Computed values

1. MnGa2O4 (manganese gallate) [No. 12]: r²SCAN+U formation enthalpy -2.1 eV per atom
2. HfTcRuSb [F-43m]: r2SCAN formation enthalpy -0.5 eV per atom
3. Mg30ZnCoO32 [P4/mmm]: r²SCAN+U formation enthalpy -2.9 eV per atom
4. La2MgGa4Al3 [P-4m2]: r2SCAN formation enthalpy -0.5 eV per atom